Al9Ga6ZrLi4 in R-3m, No. 166 was studied in r2SCAN, where its enthalpy of formation equals -0.20 eV per atom. P in I213 was studied in r2SCAN, where its enthalpy of formation equals 0.05 eV per atom. When P (red) is measured, the formation enthalpy is -18 kJ/mol (298 K, relative to white phosphorus). Within r2SCAN+rVV10, Tl4Te2SeS in Pmc21, No. 26 is found to have an enthalpy of formation of -0.29 eV per atom. Within r2SCAN+U, PtFeKO4 in Pmc21, No. 26 is found to have an enthalpy of formation of -1.32 eV per atom. Within r2SCAN, Ba2Pb in Fm-3m is found to have an enthalpy of formation of -0.69 eV per atom. Experimentally, Ba2Pb (Pnma) has a formation enthalpy of -201 kJ/mol. Within r2SCAN+rVV10, NbTiSrTl5Se8 in P21, No. 4 is found to have an enthalpy of formation of -0.94 eV per atom. WO3 in Aea2, No. 41 was studied in HSE06, where its enthalpy of formation equals -2.11 eV per atom. Measurements on WO3 (P21/c) find a formation enthalpy of -201.45 kcal/mol (298 K, yellow form). Bi2La3Te3 in I4/mmm, No. 139 was studied in r2SCAN+rVV10, where its enthalpy of formation equals -1.54 eV per atom. CuTlO in P4/nmm, No. 129 was studied in r2SCAN+U, where its enthalpy of formation equals -0.62 eV per atom. Within r2SCAN, BeNd2O4 in Pna21, No. 33 is found to have an enthalpy of formation of -3.43 eV per atom. Within HSE06, NbBiBa2O6 in C2/m, No. 12 (no spin) is found to have an enthalpy of formation of -2.50 eV per atom. AlLiSi2P4 in I-4, No. 82 was studied in HSE06, where its enthalpy of formation equals -0.46 eV per atom.